First-principles data

Task: estimate the DFT (r2SCAN) result for cubic MgRhPdCu in F-43m.
Answer: elastic modulus c11 173 GPa, elastic modulus c12 139 GPa and elastic modulus c44 91.7 GPa

Task: estimate the DFT (r2SCAN) result for tetragonal CaLaPd5Ga2 in P4/mmm.
Answer: optical absorption per unit volume of a small spherical particle in water between 400 and 700 nm 19 μm²/μm³ and optical absorption per unit volume of a small spherical particle in water between 700 and 1350 nm 6.6 μm²/μm³